Relaxed structures from a DFT study of Se on O's site in Ga2O3 (C2/m)

They can include metastable forms and reference structures, such as a clean host or a free molecule. Learned potentials proposed many of the starting structures, and made any amorphous part.

A periodic cell (Ga68O101Se, charge +4), relaxed in HSE06:
170
Lattice="-3.3507 -4.5598 -11.2842 -1.3888 -12.1593 5.641 -10.8679 6.0797 -5.6454" pbc="T T T"
Ga -13.464 1.533 -15.26
O -13.034 -4.546 -13.562
O -13.017 -1.524 -13.507
O -13.033 1.541 -13.47
Ga -10.146 -3.041 -12.96
Ga -10.185 0.015 -12.958
O -9.185 -1.507 -12.682
Ga -13.371 -6.074 -12.447
Ga -13.388 -3.044 -12.388
Ga -13.37 -0.035 -12.338
O -11.491 -6.084 -11.761
O -5.347 -4.538 -11.654
O -11.494 -3.058 -11.687
O -11.511 -0.002 -11.631
O -13.551 -7.588 -11.033
O -13.536 -4.583 -11.019
O -7.352 -6.066 -10.945
O -7.435 -3.047 -10.907
O -13.547 -1.554 -10.93
Ga -11.652 -7.636 -10.386
Ga -11.645 -4.551 -10.376
Ga -11.687 -10.631 -10.256
Ga -5.48 -6.059 -10.219
Ga -5.544 -3.041 -10.245
Ga -11.677 -1.57 -10.232
Ga -11.687 1.397 -10.165
O -9.746 -7.577 -9.923
O -3.595 -6.058 -9.908
O -9.738 -4.576 -9.926
O -9.773 -1.539 -9.917
O -9.797 1.511 -9.917
Ga -8.69 -6.079 -9.758
Ga -8.773 -9.106 -9.608
Ga -8.768 -3.039 -9.605
Ga -8.804 -0.011 -9.624
O -11.88 -6.092 -9.246
O -12.06 -12.138 -9.089
O -12.022 -9.084 -9.129
O -5.879 -4.552 -9.071
O -12.011 -3.108 -9.115
O -5.934 -1.527 -9.12
O -5.911 -7.539 -9.043
O -12.048 -0.084 -9.044
O -12.043 2.912 -9.001
Ga -10.684 -6.088 -7.884
O -8.649 -6.084 -7.888
O -8.333 -0.014 -7.855
O -8.339 -12.145 -7.833
O -8.32 -9.118 -7.838
O -8.298 -3.037 -7.838
Ga -5.531 -1.558 -7.366
Ga -5.45 -10.603 -7.283
Ga -11.609 -9.088 -7.341
Ga -5.407 -7.576 -7.282
Se -13.634 -6.075 -7.275
Ga -5.388 -4.549 -7.306
Ga -11.611 -3.099 -7.331
Ga -11.578 -0.056 -7.273
Ga -5.436 -13.627 -7.25
Ga -11.538 2.989 -7.228
O -10.592 4.553 -7.077
O -4.436 -12.116 -7.019
O -10.622 -10.605 -7.018
O -4.436 -9.103 -6.994
O -10.578 -7.626 -6.953
O -4.405 -6.063 -7.001
O -10.561 -4.547 -6.954
O -4.408 -2.993 -7.035
O -10.615 -1.588 -7
O -10.578 1.46 -6.994
Ga -8.699 -10.631 -6.694
Ga -8.699 -1.521 -6.705
Ga -8.68 1.51 -6.704
Ga -8.683 -13.644 -6.634
Ga -8.653 -7.666 -6.619
Ga -8.636 -4.502 -6.63
Ga -2.563 -3.141 -6.584
O -6.779 -13.66 -5.982
O -6.788 -10.624 -5.995
O -12.97 -8.955 -6.034
O -6.782 -7.579 -6.016
O -6.765 -4.58 -6.04
O -6.781 -1.526 -6.014
O -6.787 1.509 -6.016
O -8.859 -12.148 -5.287
O -8.838 -9.125 -5.269
O -8.826 -6.079 -5.287
O -8.818 -3.029 -5.27
O -8.841 -0.018 -5.296
O -8.832 3.03 -5.297
O -2.675 -4.588 -5.245
O -2.763 -1.648 -5.118
Ga -6.968 0 -4.667
Ga -6.98 -12.151 -4.614
Ga -6.944 -9.122 -4.599
Ga -6.931 -6.1 -4.581
Ga -6.944 -3.062 -4.604
Ga -6.976 3.073 -4.61
Ga -13.08 -7.787 -4.419
O -4.812 -0.004 -4.421
O -5.011 -15.199 -4.254
O -5.06 -12.166 -4.306
O -11.197 -7.617 -4.293
O -5.014 -6.131 -4.263
O -11.209 -4.558 -4.312
O -5.04 -3.127 -4.288
O -11.199 -1.512 -4.298
O -11.174 1.545 -4.263
Ga -4.056 -13.673 -4.179
Ga -4.063 -10.656 -4.193
O -5.026 -9.135 -4.243
Ga -10.183 -9.135 -3.984
Ga -4.002 -7.633 -3.967
Ga -10.205 -6.084 -4.034
Ga -4.033 -4.629 -3.956
Ga -10.205 -3.035 -4.033
Ga -10.201 0.013 -4.026
Ga -10.154 3.046 -3.986
Ga -4.153 -1.647 -3.792
O -7.332 -10.635 -3.473
O -7.265 -4.573 -3.451
O -7.123 -1.497 -3.487
O -7.146 1.494 -3.477
O -7.272 -7.619 -3.435
O -3.439 -13.591 -2.387
O -3.456 -10.73 -2.392
O -9.747 -6.088 -2.26
O -9.711 -3.046 -2.282
O -9.729 -9.131 -2.215
O -3.561 -7.633 -2.179
O -3.551 -4.569 -2.195
O -3.519 -1.524 -2.137
O -3.542 1.549 -2.133
Ga -6.915 -10.603 -1.721
Ga -6.807 -7.603 -1.664
Ga -6.778 -4.564 -1.686
Ga -6.768 -1.517 -1.698
O -5.938 -12.161 -1.498
O -5.812 -9.159 -1.392
O -5.807 -6.092 -1.376
O -11.985 -4.54 -1.445
O -5.786 -3.038 -1.389
O -5.774 0.004 -1.417
Ga -10.052 -7.593 -1.081
Ga -10.046 -4.567 -1.129
Ga -3.909 -6.067 -1.043
Ga -3.883 -3.07 -1.012
Ga -3.888 0.021 -0.992
Ga -3.969 -9.028 -0.944
O -2.115 -9.305 -0.396
O -8.167 -7.599 -0.388
O -8.151 -4.558 -0.422
O -2.051 -6.097 -0.333
O -2.011 -3.045 -0.314
Ga -4.696 -12.162 -0.182
O -10.212 -6.062 0.319
O -4.086 -7.579 0.398
O -4.08 -4.539 0.376
O -4.168 -10.514 0.526
Ga -2.227 -7.479 1.115
Ga -2.211 -4.501 1.092
Ga -2.227 -10.465 1.217
O -6.459 -9.04 1.353
O -6.429 -6.043 1.36
Ga -5.45 -7.542 1.689
Ga -5.565 -10.513 1.85
O -2.515 -12.162 2.071
O -2.578 -6.003 2.241
O -2.579 -8.996 2.265
Ga -2.081 -12.156 3.942

A periodic cell (Ga68O101Se, charge +3, net moment 1 μB), relaxed in HSE06:
170
Lattice="-3.3507 -4.5598 -11.2842 -1.3888 -12.1593 5.641 -10.8679 6.0797 -5.6454" pbc="T T T"
Ga -13.488 1.512 -15.265
O -13.049 -4.553 -13.53
O -13.03 -1.541 -13.498
O -13.048 1.481 -13.482
Ga -10.149 -3.041 -12.956
Ga -10.178 0.003 -12.951
O -9.177 -1.515 -12.673
Ga -13.384 -6.077 -12.395
Ga -13.4 -3.051 -12.362
Ga -13.386 -0.048 -12.332
O -11.498 -6.082 -11.758
O -5.358 -4.55 -11.655
O -11.495 -3.051 -11.681
O -11.51 -0.015 -11.635
O -13.553 -7.595 -10.979
O -13.54 -4.573 -10.968
O -7.372 -6.071 -10.942
O -7.428 -3.043 -10.909
O -13.553 -1.55 -10.924
Ga -11.638 -7.643 -10.371
Ga -11.631 -4.534 -10.363
Ga -11.679 -10.642 -10.245
Ga -5.502 -6.077 -10.22
Ga -5.546 -3.052 -10.243
Ga -11.666 -1.543 -10.231
Ga -11.679 1.441 -10.212
O -9.717 -4.552 -9.954
O -9.727 -7.602 -9.947
O -3.616 -6.079 -9.913
O -9.756 -1.522 -9.916
O -9.783 1.514 -9.898
Ga -8.722 -6.08 -9.752
Ga -8.768 -9.126 -9.606
Ga -8.76 -3.025 -9.602
Ga -8.784 0.001 -9.615
O -11.791 -6.088 -9.262
O -12.048 -12.15 -9.082
O -11.977 -9.102 -9.118
O -5.929 -7.565 -9.051
O -5.901 -4.569 -9.071
O -11.966 -3.078 -9.109
O -5.934 -1.534 -9.119
O -12.037 -0.046 -9.064
O -12.059 2.928 -8.994
O -14.274 -7.856 -7.96
O -8.687 -6.081 -7.878
O -8.335 -12.154 -7.833
O -8.323 -9.126 -7.832
Ga -10.725 -6.085 -7.816
O -8.309 -3.029 -7.829
O -8.323 -0.004 -7.841
Se -13.72 -6.072 -7.421
Ga -5.554 -1.575 -7.359
Ga -5.449 -10.62 -7.294
Ga -11.621 -9.111 -7.319
Ga -5.424 -7.595 -7.29
Ga -5.408 -4.568 -7.303
Ga -11.626 -3.068 -7.313
Ga -11.583 -0.029 -7.292
Ga -5.428 -13.636 -7.242
Ga -11.548 3.001 -7.229
O -10.592 4.557 -7.065
O -4.439 -12.125 -6.98
O -10.611 -10.621 -7.009
O -4.444 -9.113 -7.006
O -4.426 -6.083 -7.006
O -4.445 -3.016 -7.023
O -10.615 -1.557 -7.001
O -10.578 1.478 -6.989
O -10.595 -7.643 -6.93
O -10.583 -4.523 -6.932
Ga -8.692 -10.645 -6.686
Ga -8.711 -1.509 -6.691
Ga -8.687 1.517 -6.689
Ga -8.672 -13.647 -6.632
Ga -8.665 -7.671 -6.618
Ga -8.655 -4.493 -6.621
Ga -2.556 -3.145 -6.645
O -6.767 -13.654 -5.971
O -6.78 -10.636 -5.994
O -12.937 -9.085 -5.959
O -6.799 -7.574 -6.024
O -6.787 -4.584 -6.036
O -6.8 -1.531 -6.003
O -6.799 1.521 -6.003
O -8.842 -12.149 -5.281
O -8.838 -9.125 -5.264
O -8.845 -6.077 -5.281
O -2.697 -4.59 -5.267
O -8.833 -3.028 -5.259
O -8.844 -0.009 -5.283
O -8.838 3.037 -5.286
O -2.741 -1.628 -5.135
Ga -6.959 0.004 -4.658
Ga -6.941 -12.154 -4.602
Ga -6.947 -9.117 -4.601
Ga -6.948 -6.089 -4.584
Ga -6.951 -3.05 -4.6
Ga -6.971 3.065 -4.602
Ga -13.09 -7.78 -4.43
O -4.824 -0.002 -4.43
O -5.03 -15.223 -4.282
O -5.044 -9.108 -4.281
O -11.203 -7.615 -4.28
O -5.034 -6.105 -4.275
O -11.216 -4.557 -4.296
O -5.046 -3.103 -4.281
O -11.189 -1.513 -4.273
O -11.175 1.534 -4.26
O -5.01 -12.165 -4.204
Ga -4.038 -13.715 -4.074
Ga -4.045 -10.612 -4.09
Ga -10.182 -9.129 -3.974
Ga -4.025 -7.607 -3.978
Ga -10.215 -6.082 -4.015
Ga -4.037 -4.609 -3.968
Ga -10.208 -3.037 -4.005
Ga -10.196 0.008 -4.001
Ga -10.162 3.036 -3.976
Ga -4.128 -1.627 -3.816
O -7.325 -10.631 -3.475
O -7.283 -4.56 -3.451
O -7.156 -1.491 -3.482
O -7.171 1.495 -3.467
O -7.286 -7.607 -3.438
O -3.422 -10.388 -2.323
O -9.72 -9.124 -2.205
O -3.574 -7.571 -2.198
O -9.746 -6.085 -2.244
O -3.567 -4.554 -2.202
O -9.727 -3.047 -2.249
O -3.527 -1.52 -2.143
O -3.537 1.543 -2.134
Ga -6.935 -10.587 -1.716
Ga -6.822 -7.589 -1.664
Ga -6.794 -4.553 -1.686
Ga -6.782 -1.511 -1.699
O -6.001 -12.162 -1.481
O -5.843 -9.14 -1.382
O -5.825 -6.077 -1.38
O -11.983 -4.55 -1.433
O -5.799 -3.032 -1.395
O -5.778 0.005 -1.427
Ga -10.056 -7.591 -1.066
Ga -10.054 -4.568 -1.097
Ga -3.958 -9.021 -1.006
Ga -3.923 -6.052 -1.043
Ga -3.896 -3.064 -1.017
Ga -3.895 0.018 -0.994
O -8.172 -7.595 -0.376
O -8.157 -4.561 -0.413
Ga -4.654 -12.162 -0.27
O -2.08 -9.168 -0.321
O -2.048 -6.08 -0.344
O -2.023 -3.047 -0.316
O -10.214 -6.067 0.335
O -4.099 -7.58 0.375
O -4.083 -4.549 0.369
O -4.141 -10.534 0.511
Ga -2.218 -7.522 1.068
Ga -2.211 -4.529 1.081
Ga -2.235 -10.468 1.209
O -6.451 -9.062 1.367
O -6.42 -6.064 1.361
Ga -5.437 -7.563 1.682
Ga -5.531 -10.535 1.832
O -2.513 -12.163 2.084
O -2.571 -6.039 2.225
O -2.586 -9.009 2.282
Ga -2.088 -12.158 3.945

A periodic cell (Ga68O101Se, charge +4), relaxed in HSE06:
170
Lattice="-3.3507 -4.5598 -11.2842 -1.3888 -12.1593 5.641 -10.8679 6.0797 -5.6454" pbc="T T T"
Ga -13.528 -1.519 -15.252
Ga -13.526 1.523 -15.257
O -13.052 -4.556 -13.499
O -13.07 -1.518 -13.492
O -13.073 1.514 -13.495
Ga -10.162 -3.051 -12.928
Ga -10.146 0.006 -12.94
O -9.191 -4.611 -12.604
O -9.176 -1.529 -12.642
Ga -13.437 -6.059 -12.318
Ga -13.381 -3.042 -12.344
Ga -13.352 -0.005 -12.328
O -5.336 -4.517 -11.664
O -11.491 -0.007 -11.65
O -11.498 -6.078 -11.631
O -11.511 -3.045 -11.645
O -7.334 -6.083 -11.172
O -13.606 -7.601 -10.917
O -13.586 -4.566 -10.941
O -7.403 -3.107 -10.909
O -13.561 -1.533 -10.943
Ga -5.406 -6.08 -10.575
Ga -8.999 -6.082 -10.396
Ga -5.539 -2.883 -10.426
Ga -11.655 -1.536 -10.25
Ga -11.665 1.502 -10.259
Ga -11.672 -10.635 -10.218
Ga -11.747 -7.617 -10.218
Ga -11.732 -4.547 -10.229
O -9.797 -7.611 -9.916
O -9.793 -4.554 -9.909
O -9.739 -1.552 -9.89
O -9.773 1.488 -9.895
O -3.713 -6.078 -9.828
Ga -8.749 -9.102 -9.59
Ga -8.747 -3.06 -9.594
Ga -8.764 -0.02 -9.627
O -12.011 -12.145 -9.062
O -12.027 -9.122 -9.064
O -12.038 -6.08 -9.09
O -12.029 -3.042 -9.082
O -5.924 -1.53 -9.122
O -12.026 -0.02 -9.107
O -11.993 3.03 -9.105
O -6.214 -7.333 -8.827
O -6.21 -4.822 -8.837
Se -7.393 -6.076 -8.44
O -8.304 -12.143 -7.88
O -8.3 0.003 -7.851
O -8.325 -9.041 -7.79
O -8.32 -3.116 -7.794
Ga -11.529 -0.038 -7.357
Ga -11.494 3.011 -7.36
Ga -5.478 -10.637 -7.341
Ga -11.536 -9.12 -7.309
Ga -11.568 -6.085 -7.33
Ga -11.557 -3.053 -7.32
Ga -5.468 -1.508 -7.343
O -4.447 -9.135 -7.068
O -10.52 -7.577 -7.053
Ga -5.378 -7.615 -7.066
O -10.53 -4.587 -7.061
Ga -5.374 -4.537 -7.08
O -4.444 -3.017 -7.058
O -4.466 -12.135 -7.048
O -10.544 -10.631 -7.004
O -4.425 -6.077 -6.96
O -10.55 -1.549 -7.019
O -10.574 1.485 -6.993
O -10.598 4.557 -6.96
Ga -8.678 -13.652 -6.747
Ga -8.649 -10.671 -6.696
Ga -2.498 -3.033 -6.714
Ga -8.653 -1.478 -6.689
Ga -8.661 1.516 -6.666
Ga -8.763 -7.767 -6.397
Ga -8.775 -4.385 -6.409
O -6.786 -13.644 -6.082
O -6.791 -10.613 -6.008
O -12.876 -9.118 -6.023
O -12.891 -6.087 -6.034
O -6.786 -1.531 -6.019
O -6.782 1.53 -5.985
O -6.821 -7.593 -5.914
O -6.815 -4.551 -5.92
O -8.821 -12.17 -5.299
O -8.856 -6.069 -5.336
O -2.685 -4.554 -5.298
O -2.677 -1.529 -5.334
O -8.847 0.026 -5.276
O -8.844 -9.177 -5.17
O -8.853 -2.971 -5.186
O -8.845 3.051 -5.246
Ga -6.961 -12.116 -4.597
Ga -13.059 -7.609 -4.635
Ga -6.918 -3.014 -4.554
Ga -6.938 0.038 -4.615
Ga -6.947 3.052 -4.56
Ga -6.929 -9.128 -4.5
Ga -6.927 -6.068 -4.495
O -5.063 -12.17 -4.3
O -5.025 -9.112 -4.303
O -11.138 -7.609 -4.296
O -5.016 -6.089 -4.27
O -11.141 -4.542 -4.303
O -5.015 -3.056 -4.284
O -11.194 -1.485 -4.274
O -5.032 0.004 -4.273
O -5.12 -15.236 -4.239
O -11.239 1.553 -4.232
Ga -4.03 -1.516 -4.075
Ga -4.094 -13.695 -3.992
Ga -4.066 -10.654 -4.001
Ga -4.007 -7.612 -3.982
Ga -10.204 -6.074 -3.957
Ga -4.01 -4.574 -3.998
Ga -10.192 0.025 -3.98
Ga -10.222 -9.15 -3.904
Ga -10.231 -2.996 -3.914
O -7.303 -1.491 -3.484
O -7.288 -10.643 -3.407
O -7.316 -7.583 -3.392
O -7.288 -4.536 -3.391
O -7.263 1.519 -3.415
O -3.505 -1.527 -2.321
O -3.587 -13.691 -2.241
O -3.594 -10.655 -2.236
O -9.745 -9.113 -2.154
O -3.582 -7.622 -2.217
O -9.747 -6.074 -2.194
O -3.578 -4.587 -2.218
O -9.711 -3.014 -2.174
O -3.583 1.537 -2.245
Ga -6.917 -1.506 -1.741
Ga -6.822 -10.642 -1.632
Ga -6.834 -7.593 -1.618
Ga -6.831 -4.536 -1.611
O -5.847 -12.174 -1.385
O -5.841 -9.115 -1.381
O -5.842 -6.061 -1.36
O -11.964 -4.531 -1.367
O -5.849 -2.978 -1.332
Ga -3.9 -3.05 -1.189
Ga -3.896 0.005 -1.205
Ga -3.926 -12.171 -1.088
Ga -3.928 -9.146 -1.076
Ga -3.95 -6.126 -1.083
Ga -10.051 -7.589 -1.007
Ga -10.055 -4.548 -1.033
O -2.029 -9.142 -0.386
O -2.037 -6.128 -0.433
O -1.983 -3.09 -0.367
O -8.176 -7.581 -0.332
O -8.187 -4.555 -0.343
O -4.087 -10.652 0.326
O -4.088 -7.598 0.334
O -10.242 -6.075 0.376
O -4.053 -4.499 0.379
Ga -2.179 -4.726 0.861
Ga -2.2 -10.652 0.997
Ga -2.224 -7.641 1.023
O -6.418 -9.102 1.364
O -6.396 -6.044 1.386
Ga -5.433 -10.625 1.607
Ga -5.429 -7.583 1.632
O -2.509 -12.165 2.17
O -2.547 -9.142 2.169
O -2.586 -6.07 2.163
Ga -2.014 -12.14 3.915
Ga -2.071 -9.099 3.925

A periodic cell (Ga68O101Se, charge +2), relaxed in HSE06:
170
Lattice="-3.3507 -4.5598 -11.2842 -1.3888 -12.1593 5.641 -10.8679 6.0797 -5.6454" pbc="T T T"
Ga -13.524 -1.51 -15.262
Ga -13.532 1.528 -15.263
O -13.072 -4.546 -13.502
O -13.079 -1.506 -13.492
O -13.064 1.53 -13.494
Ga -10.168 -3.056 -12.943
Ga -10.173 -0.022 -12.95
O -9.182 -4.592 -12.661
O -9.183 -1.539 -12.655
Ga -13.43 -6.064 -12.338
Ga -13.396 -3.029 -12.348
Ga -13.373 0.019 -12.328
O -11.512 -6.07 -11.662
O -5.367 -4.543 -11.699
O -11.525 -3.036 -11.66
O -11.509 -0.013 -11.649
O -7.401 -6.071 -11.114
O -13.588 -7.588 -10.937
O -13.587 -4.558 -10.944
O -7.434 -3.06 -10.935
O -13.576 -1.529 -10.937
Ga -5.515 -5.958 -10.337
Ga -11.732 -4.552 -10.251
Ga -5.543 -2.98 -10.261
Ga -11.665 -1.535 -10.256
Ga -11.693 -10.66 -10.237
Ga -11.76 -7.64 -10.244
Ga -9 -6.124 -10.224
Ga -11.677 1.516 -10.239
O -9.855 -7.7 -10.029
O -9.815 -4.544 -9.962
O -3.68 -6.085 -9.864
O -9.755 -1.549 -9.898
O -9.777 1.501 -9.902
Ga -8.785 -9.149 -9.598
Ga -8.753 -3.067 -9.609
Ga -8.782 -0.017 -9.631
O -12.034 -12.173 -9.075
O -12.052 -9.15 -9.078
O -12.014 -6.092 -9.099
O -5.823 -4.49 -9.113
O -12.027 -3.049 -9.082
O -5.905 -1.493 -9.081
O -12.026 -0.02 -9.103
O -12.001 3.037 -9.069
O -6.277 -7.152 -8.737
Se -7.797 -6.277 -8.206
O -8.304 -12.209 -7.862
O -8.333 0.024 -7.854
O -8.334 -9.218 -7.819
O -8.32 -3.039 -7.818
Ga -11.536 -0.033 -7.352
Ga -5.443 -13.669 -7.312
Ga -5.475 -10.625 -7.33
Ga -11.57 -9.154 -7.314
Ga -11.552 -6.103 -7.329
Ga -5.421 -4.504 -7.31
Ga -11.532 -3.073 -7.321
Ga -5.433 -1.49 -7.312
Ga -11.556 3.037 -7.294
O -4.461 -9.103 -7.075
O -10.556 -7.626 -7.056
Ga -5.368 -7.554 -7.075
O -10.484 -4.607 -7.087
O -4.47 -12.136 -7.042
O -10.576 -10.665 -7.007
O -4.426 -6.017 -6.959
O -4.436 -3 -7.007
O -10.56 -1.545 -7.018
O -10.604 1.504 -6.983
O -10.588 4.557 -6.991
Ga -8.669 -13.71 -6.695
Ga -8.665 -10.73 -6.69
Ga -2.519 -3.026 -6.7
Ga -8.653 -1.469 -6.699
Ga -8.677 1.529 -6.677
Ga -8.722 -7.789 -6.543
Ga -8.676 -4.391 -6.477
O -6.779 -13.682 -6.013
O -6.781 -10.644 -5.998
O -12.892 -9.124 -6.005
O -12.875 -6.076 -6.031
O -6.758 -4.509 -5.967
O -12.877 -3.061 -6.026
O -6.779 -1.499 -6.014
O -6.782 1.525 -6
O -6.767 -7.627 -5.881
O -8.829 -12.173 -5.286
O -8.823 -6.059 -5.321
O -2.682 -4.55 -5.274
O -2.668 -1.513 -5.311
O -8.852 0.027 -5.284
O -8.846 3.033 -5.268
O -8.838 -9.158 -5.216
O -8.835 -2.978 -5.222
Ga -6.939 -12.145 -4.597
Ga -13.054 -7.609 -4.611
Ga -6.895 -3.018 -4.578
Ga -6.937 0.023 -4.618
Ga -6.949 3.035 -4.583
Ga -6.933 -9.13 -4.522
Ga -6.935 -6.08 -4.526
O -5.024 -15.189 -4.292
O -5.035 -12.158 -4.28
O -5.02 -9.116 -4.279
O -11.138 -7.601 -4.302
O -11.129 -4.545 -4.32
O -5.006 -3.039 -4.258
O -11.178 -1.492 -4.281
O -5.025 -0.003 -4.278
O -5.021 -6.087 -4.244
O -11.229 1.554 -4.227
Ga -4.05 -13.674 -3.982
Ga -4.05 -10.644 -3.987
Ga -4.018 -7.607 -3.971
Ga -10.173 -6.074 -3.989
Ga -4.024 -4.566 -3.989
Ga -4.015 -1.514 -4.038
Ga -10.191 0.026 -3.986
Ga -10.205 -9.137 -3.94
Ga -10.205 -3.006 -3.946
O -7.303 -1.502 -3.481
O -7.281 -10.643 -3.416
O -7.312 -7.591 -3.389
O -7.281 -4.542 -3.42
O -7.281 1.512 -3.431
O -3.504 -1.534 -2.285
O -3.56 -13.675 -2.222
O -3.568 -10.642 -2.223
O -9.738 -9.117 -2.181
O -3.577 -7.612 -2.204
O -9.736 -6.083 -2.217
O -3.571 -4.57 -2.2
O -9.714 -3.021 -2.196
O -3.572 1.521 -2.244
Ga -6.88 -1.509 -1.731
Ga -6.817 -10.632 -1.643
Ga -6.828 -7.593 -1.624
Ga -6.836 -4.54 -1.636
O -5.82 -12.146 -1.37
O -5.827 -9.111 -1.375
O -5.842 -6.061 -1.357
O -11.959 -4.544 -1.4
O -5.841 -3.002 -1.38
Ga -3.888 0.001 -1.158
Ga -3.903 -12.158 -1.07
Ga -3.913 -9.138 -1.06
Ga -3.949 -6.11 -1.073
Ga -10.064 -4.564 -1.061
Ga -3.903 -3.032 -1.129
Ga -10.06 -7.593 -1.036
O -2.038 -6.119 -0.423
O -8.205 -4.584 -0.378
O -8.18 -7.603 -0.349
O -2.018 -3.046 -0.27
O -4.072 -10.641 0.341
O -4.081 -7.603 0.353
O -10.24 -6.095 0.359
O -4.066 -4.519 0.396
Ga -2.174 -4.702 0.861
Ga -2.185 -10.648 1.02
Ga -2.213 -7.639 1.042
O -6.423 -9.126 1.353
O -6.422 -6.099 1.369
Ga -5.426 -10.638 1.621
Ga -5.43 -7.616 1.653
O -2.507 -12.161 2.174
O -2.531 -9.136 2.192
O -2.556 -6.062 2.165
Ga -2.051 -12.15 3.94

A periodic cell (Ga68O101Se, charge +1, net moment 1 μB), relaxed in HSE06:
170
Lattice="-3.3507 -4.5598 -11.2842 -1.3888 -12.1593 5.641 -10.8679 6.0797 -5.6454" pbc="T T T"
Ga -13.519 -1.513 -15.264
Ga -13.52 1.529 -15.265
O -13.07 -4.553 -13.497
O -13.083 -1.508 -13.488
O -13.073 1.523 -13.49
Ga -10.181 -3.057 -12.941
Ga -10.187 -0.023 -12.944
O -9.186 -4.585 -12.672
O -9.194 -1.54 -12.651
Ga -13.422 -6.069 -12.337
Ga -13.407 -3.031 -12.342
Ga -13.405 0.009 -12.325
O -11.516 -6.074 -11.661
O -5.371 -4.556 -11.679
O -11.538 -3.032 -11.659
O -11.523 -0.007 -11.643
O -7.413 -6.075 -11.106
O -13.585 -7.592 -10.93
O -13.585 -4.566 -10.93
O -7.441 -3.061 -10.924
O -13.578 -1.519 -10.923
Ga -5.507 -6.044 -10.3
Ga -5.543 -3.019 -10.26
Ga -11.688 -10.655 -10.238
Ga -11.751 -7.631 -10.242
Ga -8.977 -6.104 -10.162
Ga -11.737 -4.545 -10.247
Ga -11.684 -1.519 -10.241
Ga -11.688 1.517 -10.237
O -9.849 -7.678 -10.015
O -9.827 -4.521 -9.989
O -3.631 -6.076 -9.918
O -9.771 -1.534 -9.902
O -9.783 1.511 -9.907
Ga -8.79 -9.137 -9.601
Ga -8.771 -3.05 -9.61
Ga -8.795 -0.007 -9.625
O -12.036 -12.17 -9.074
O -12.049 -9.144 -9.076
O -12.011 -6.086 -9.092
O -5.816 -4.539 -9.108
O -12.038 -3.038 -9.078
O -5.9 -1.516 -9.082
O -12.032 -0.003 -9.08
O -12.009 3.044 -9.085
O -5.924 -7.528 -9.038
Se -7.895 -6.158 -8.109
O -8.32 -12.21 -7.851
O -8.325 0.029 -7.855
O -8.351 -9.215 -7.821
O -8.342 -3.003 -7.823
Ga -5.446 -13.678 -7.309
Ga -5.458 -10.641 -7.298
Ga -11.575 -9.15 -7.31
Ga -11.554 -6.094 -7.319
Ga -5.431 -4.532 -7.3
Ga -11.558 -3.043 -7.312
Ga -5.44 -1.503 -7.31
Ga -11.58 -0.001 -7.306
Ga -11.556 3.04 -7.31
Ga -5.409 -7.597 -7.235
O -10.533 -4.575 -7.054
O -4.461 -12.156 -7.02
O -10.586 -10.666 -7.004
O -4.452 -9.129 -7.013
O -10.57 -7.624 -7.034
O -4.457 -6.059 -6.985
O -4.445 -3.018 -7.011
O -10.584 -1.517 -7.01
O -10.588 1.516 -7.008
O -10.573 4.559 -7.022
Ga -8.676 -13.712 -6.684
Ga -8.672 -10.725 -6.686
Ga -2.529 -3.031 -6.701
Ga -8.67 -1.458 -6.695
Ga -8.676 1.535 -6.681
Ga -8.715 -7.783 -6.55
Ga -8.693 -4.4 -6.512
O -6.783 -13.69 -6.008
O -6.786 -10.657 -5.988
O -12.904 -9.124 -6.009
O -12.885 -6.075 -6.023
O -6.756 -4.496 -5.952
O -6.784 -1.498 -6.012
O -6.78 1.525 -6.001
O -6.753 -7.652 -5.925
O -8.837 -12.178 -5.278
O -8.823 -6.064 -5.286
O -2.7 -4.554 -5.279
O -2.68 -1.511 -5.312
O -8.848 0.023 -5.285
O -8.834 3.036 -5.274
O -8.841 -9.162 -5.222
O -8.845 -2.987 -5.232
Ga -6.945 -12.158 -4.589
Ga -13.061 -7.599 -4.611
Ga -6.908 -3.023 -4.578
Ga -6.941 0.02 -4.617
Ga -6.948 3.036 -4.586
Ga -6.92 -9.132 -4.545
Ga -6.935 -6.081 -4.549
O -5.023 -15.192 -4.287
O -5.037 -12.157 -4.271
O -11.145 -7.598 -4.294
O -5.03 -6.081 -4.251
O -11.143 -4.548 -4.3
O -5.014 -3.032 -4.262
O -11.177 -1.496 -4.268
O -5.031 0.004 -4.283
O -11.194 1.545 -4.25
O -5.018 -9.12 -4.247
Ga -4.054 -13.674 -3.982
Ga -4.047 -10.645 -3.974
Ga -4.031 -7.599 -3.964
Ga -10.175 -6.073 -3.976
Ga -4.038 -4.562 -3.988
Ga -4.026 -1.508 -4.037
Ga -10.19 0.024 -3.984
Ga -10.204 -9.131 -3.944
Ga -10.206 -3.012 -3.949
O -7.306 -1.504 -3.475
O -7.28 -10.645 -3.42
O -7.297 -7.597 -3.406
O -7.282 -4.546 -3.418
O -7.288 1.514 -3.433
O -3.518 -1.521 -2.289
O -3.568 -13.676 -2.219
O -3.57 -10.638 -2.209
O -9.722 -9.113 -2.188
O -3.581 -7.593 -2.192
O -9.724 -6.081 -2.209
O -3.577 -4.567 -2.21
O -9.714 -3.028 -2.196
O -3.578 1.518 -2.231
Ga -6.871 -1.513 -1.722
Ga -6.819 -10.635 -1.647
Ga -6.822 -7.592 -1.636
Ga -6.829 -4.544 -1.639
O -5.827 -12.154 -1.374
O -5.831 -9.113 -1.367
O -5.838 -6.065 -1.357
O -11.961 -4.552 -1.394
O -5.838 -3.007 -1.389
Ga -3.91 -12.157 -1.063
Ga -10.06 -4.564 -1.056
Ga -3.894 -3.029 -1.131
Ga -3.889 -0.008 -1.137
Ga -3.918 -9.12 -1.05
Ga -10.055 -7.593 -1.036
Ga -3.934 -6.079 -1.035
O -2.026 -9.123 -0.368
O -8.172 -7.601 -0.352
O -2.05 -6.069 -0.356
O -8.194 -4.576 -0.374
O -2.027 -3.036 -0.351
O -4.08 -10.638 0.351
O -4.09 -7.599 0.368
O -10.226 -6.085 0.358
O -4.097 -4.533 0.378
Ga -2.195 -10.633 1.031
Ga -2.226 -4.561 1.033
Ga -2.215 -7.591 1.053
O -6.426 -9.124 1.364
O -6.427 -6.094 1.379
Ga -5.43 -10.636 1.635
Ga -5.436 -7.611 1.662
O -2.519 -12.154 2.182
O -2.534 -9.119 2.197
O -2.563 -6.062 2.21
Ga -2.063 -12.157 3.954
